Formula, Symmetry, Case, Theory, Enthalpy of formation [eV atom⁻¹], experimental value
La3ZrSb5, "P6_3/mcm, no. 193", -, PBE, -1.1, -
MgScO2Cl, "P2/m, no. 10", -, r2SCAN+U, -3.1, -
BCN, "P3m1, no. 156", -, r2SCAN, -0.7, -
SCl3F3, "I-4, no. 82", -, r2SCAN+D4, -1.0, -
Li2MoS4, "I-42m, no. 121", -, r2SCAN+rVV10, -0.9, -
ScRu2B3, "Cmcm, no. 63", -, PBE, -0.6, -
HfNF, "P4/nmm, no. 129", -, vdW-DF-cx, -2.6, -
CsRb4Br5, "Cmcm, no. 63", -, r2SCAN, -2.0, -
Si4(NH3)NH4Br7, P1, no spin, r2SCAN+D4, -0.5, -
Ni2In-type CaH2, P63/mmc, -, r2SCAN+rVV10, -0.6, "CaH2 (orthorhombic, C29 type, Pnma): formation enthalpy -45.1 kcal/mol"
MnHfO3, Pnma, -, r2SCAN, -3.0, -
CaGa2As2, "R-3m, no. 166", -, r2SCAN, -0.8, -
Li2TiVO4, "P4_122, no. 91", without spin polarization, r2SCAN+U, -2.5, -
HfNiGa, "P6_3/mmc, no. 194", without spin polarization, r2SCAN, -0.6, -
Ba2MnIF5, "Immm, no. 71", -, r2SCAN, -3.4, -
TlAl2PS6, I422, -, r2SCAN, -0.8, -